Calculated properties

Within r²SCAN+rVV10, C16H14N2O3S2 [P-1] is found to have an electrons per atom (filled shells, N 2p) of 3.5, a band centre from the valence band top (filled shells, N 2p) of -3.76 eV, an electrons per atom (filled shells, S 3p) of 2.6 and a band centre from the valence band top (filled shells, S 3p) of -3.81 eV.
UV3O10 [P-1] was studied in r²SCAN+U shifted to the HSE06 gap, where its refractive index at 589 nm (at 35° from c) equals 2.55, its refractive index at 589 nm (at 8° from b) equals 2.56 and its refractive index at 589 nm (at 34° from a) equals 2.66.
Within DFT-r2SCAN, Ba2Zn3Sn4Ge [P-4m2] is found to have a permittivity at 633 nm (ε1) of 1.6 and a permittivity at 633 nm (ε2) of 23.
MgC2S2O6F6 [R-3] was studied in r²SCAN+rVV10, where its distance to the next valence band equals 0.00 eV.